Q: What does DFT (PBEsol) give for Ba2Lu2O5 [P4/mmm, no. 123]?
A: The directional harmonic mean hole mass ⟨1/mh*⟩⁻¹ is 1.532 m₀, the Hill shear modulus is 25.70 GPa, the VRH Young's modulus is 71.28 GPa, the c11 is 151.1 GPa and the c12 is 147.0 GPa.

Q: What does HSE12 give for NbIrCo [P63/mmc]?
A: The computed bandgap is 0.00 eV.

Task: estimate the r2SCAN meta-GGA result for CdO5RhSr2 [Immm, no. 71].
Answer: average volume per atom 14.2 A^3/atom

Task: estimate the DFT (PBEsol) result for orthorhombic CKNS (+2% [100] uniaxial strain) (remark: without LO-TO splitting).
Answer: maximum zone-center phonon frequency (no LO-TO splitting) 2059 cm-1